compound, case, theory, remark, "In 3d chemical shift in binding energy, referenced to the average of all In sites in the defect-free film [eV]"
amorphous indium-zinc oxide (2:1 In:Zn), "In atom (neighbours O at 2.14, 2.14, 2.15, 2.20, 2.29 and 2.31 Å; nearest metal Zn at 2.98 Å; 2.65 Å from the defect) at interstitial H (charge +1; as a hydroxyl; nearest metals Zn at 2.4 Å, In at 2.5 Å, In at 2.6 Å, In at 2.7 Å and Zn at 2.8 Å)", LAK ΔSCF on r2SCAN geometries, "not checked against measurements; a learned potential made the glass; without the cell's charged background, about 0.2 eV higher per unit of positive charge", 0.11
amorphous indium-gallium oxide (1:1 In:Ga), "In atom (with a share of the trapped electrons; neighbours O at 2.11, 2.16, 2.19 and 2.44 Å; nearest metal Ga at 2.57 Å; 1.87 Å from the defect) at an O vacancy with one H 2.4 Å away (charge -1; as H on metal; the missing O was bonded to 1 In and 2 Ga; the metals nearest to the vacant site are Ga at 1.3 Å, In at 1.9 Å, Ga at 2.2 Å, Ga at 3.6 Å and In at 3.6 Å)", LAK ΔSCF on r2SCAN geometries, "not checked against measurements; a learned potential made the glass; metals trap two of the electrons, and in HSE06 such forms are almost never as stable as charge +1; without the cell's charged background, about 0.2 eV higher per unit of positive charge", -0.50